DFT results

PdSn (Pnma), r2SCAN structure, axes b < a < c
functional: LAK
v<sub>F</sub> (Fermi-surface average): 9.86 ×10⁵ m/s